At the r2SCAN meta-GGA level, Sr$_2$Ni$_5$Cu$_{12}$ (R$\bar{3}$m) shows a shear modulus of 55 GPa and a Young's modulus of 143 GPa.
According to r2SCAN+rVV10, Mg$_2$HgTe$_3$ (Cc) has a magnetic moment of 0.00 μB per atom.
According to r2SCAN meta-GGA, the (21$\bar{3}$0) surface plane of RbSr(CO$_3$)F (P$\bar{6}$m2) has a surface energy of 0.51 J/m².
According to r2SCAN meta-GGA, the (110) surface of Co3Al (Fm-3m) has a work function of 4.94 eV.
At the r2SCAN meta-GGA level, F in an interstitial position in Zr$_5$O$_2$N$_5$ (C2/m) shows a binding energy of one added F atom of 1.68 eV, a volume that one added F atom takes up of 10.5 Å³ and a change of the cell's net moment with one F atom added of 0.00 μB.
At the r2SCAN meta-GGA level, the (010) surface plane of MnNi$_5$ (Cmmm) shows a work function of 4.64 eV.
At the r2SCAN meta-GGA level, Na$_2$GeO$_3$ (Cmc2$_1$) shows a formation energy of -1.95 eV per atom.
At the RPBE level, the (110) surface plane of Mg6Cu16Si7-type Zr$_6$Ni$_{16}$Ge$_7$ shows an adsorption energy of whole CO2 in RPBE of -1.60 eV.
According to HSE06, on the structure from r2SCAN+U+rVV10, of the electrons alone, at long wavelengths, orthorhombic copper tetraborate (CuB4O7) (Cmcm) has a refractive index in HSE06 of 1.799 and a birefringence in HSE06 of 0.087.
At the rev-vdW-DF2 level, TaSe$_3$ (P2$_1$/m) shows a magnetic moment of 0.00 μB per atom.
At the DD-r2SCANH with spin-orbit coupling level, RbScO$_2$ (P6$_3$/mmc) shows a calculated band gap of 6.31 eV.
According to r2SCAN meta-GGA, Hf$_2$CoPd (C2/m) has a density of 12.72 g/cm³, an energy above competing phases of 18 meV/atom, a cohesive energy of 5.92 eV/atom and a states at Fermi level of 0.44 per eV per atom.
At the DD-r2SCANH with spin-orbit coupling level, La$_2$ZrO$_5$ (Pnma) shows an excess of the least direct gap over the band gap by DD-r2SCANH of 0.00 eV.
According to HSE06 hybrid DFT, Pb$_3$SnS$_4$ (Pm$\bar{3}$m) has a calculated band gap of 0.00 eV.
According to r2SCAN+rVV10, Sc$_3$Te$_2$S$_2$ (C2/m) has a volume of 23.5 Å³ per atom.
According to HSE06 hybrid DFT, β-Tm$_2$Si$_2$O$_7$ has a density of 6.07 g/cm³ and an energy above competing phases of -24 meV/atom. In experiments on it, the density is 5.82 g/cm³ (type C (monoclinic), powder, 293 K, pycnometer).
At the r2SCAN meta-GGA level, Ga$_2$GeS (Pna2$_1$) shows a density of 4.59 g/cm³, an energy above competing phases of 18 meV/atom and a cohesive energy of 3.49 eV/atom.
According to r2SCAN meta-GGA, LaCd$_3$As$_3$ (P6$_3$/mmc) (spin-unpolarized) has a volume of 26.4 Å³ per atom.
According to r2SCAN+rVV10, ScNiSi3 (Cmmm) has a shear modulus of 89 GPa and a Young's modulus of 220 GPa.
According to the study of a defect (r2SCAN+rVV10, against HSE06's band edges), Li in an interstitial position in ordered Mg$_{0.5}$Zn$_{0.5}$SnAs$_2$ (I$\bar{4}$) has a defect's formation energy in mid-gap, under the growth that favours it of 0.29 eV and an interstitial's formation energy in mid-gap, from its element of -0.93 eV.
According to r2SCAN+rVV10, Zr$_2$AsTe$_2$ (R$\bar{3}$m) has a formation energy of -1.19 eV per atom.
At the r2SCAN+rVV10 level, the (001) surface plane of Zn$_3$Sb$_2$ (C2/m) shows an ionization energy of 4.27 eV.
According to r2SCAN meta-GGA, a neutral O monovacancy in Ca$_3$LaMn$_2$O$_8$ (Amm2) (oxygen chemical potential at its upper limit) has a formation energy of 4.09 eV.
At the r2SCAN+U+rVV10 level, the (10$\bar{1}$2) surface plane of CsMo$_3$Cl$_7$ (P$\bar{3}$1c) shows a surface energy of 0.20 J/m².